Q: What does rev-vdW-DF2 give for Ta3Ni in P4/mmm?
A: The lowest zone-centre optic mode frequency (negative when imaginary) is 78.66 cm⁻¹.

Task: estimate the DFT (PBEsol) result for Au3CoNi2O6 in C2/m (remark: not the ground state).
Answer: formation enthalpy -0.7 eV atom⁻¹